Simulation summary

DFT (PBEsol) run on β-HgS (F-43m), under uniaxial strain of -3.6% in the [111] direction finished: energy relative to the unstrained cell = 6.637 meV/atom, uniaxial stress, positive in tension = -2.231 GPa